Compound  Symmetry  System  Functional  Remark  Surface energy σ [J/m^2]
strontium lanthanum nickel oxide SrLaNiO4  I4mm  (100)-oriented surface, 7.6 Å thick  PBEsol  doubtful  1.1
indium vanadium selenide InVSe2  P-6m2  (11-20)-oriented surface, 8.2 Å thick  HISS  doubtful: it includes the strain energy of another functional's geometry  0.7
intermetallic RhCu4Zn5 (110)  P4/mmm  6.3 Å thick  BEEF-vdW  doubtful: it includes the strain energy of another functional's geometry  1.1
intermetallic Cr8Rh (101)  I4/mmm  5.4 Å thick  HSE06  doubtful: it includes the strain energy of another functional's geometry  3.3
Na2CN2 (100)  C2/m  11.8 Å thick  r²SCAN+D3(BJ)  -  0.8
intermetallic LaYPt2 (110)  Amm2  10.2 Å thick  HSE06  doubtful: it includes the strain energy of another functional's geometry  1.0
intermetallic Pd3Au3Cu2 (100)  Immm  3.9 Å thick  HSE12  doubtful: it includes the strain energy of another functional's geometry  1.4
Bi2AgSe3Cl (010)  P2_1/m  8.2 Å thick  HSE06  doubtful: it includes the strain energy of another functional's geometry  0.3